DFT results

Compound; Case; Method; Remark; Loss of infrared intensity per cell, expressed as that of a single line of equal height [km/mol]
amorphous InGaZnO4 slab bearing 6.9 OH per square nanometer of surface; loss peak (mostly the O-H stretch of hydrogen-bonded OH bonded to Ga and In) in the infrared difference spectrum (after less before, reacting groups only, field normal to the surface, 20 cm-1 line width) of the step O-H* + O-MoO2Cl* → (O)2MoO2* + HCl (earlier: MoO2Cl2 binds at O-H and loses Cl as HCl), simulation cell of 1.2 nm²; r2SCAN+rVV10; "not checked against measurements; one small patch, and a learned potential made the glass; the product may have lower forms"; 86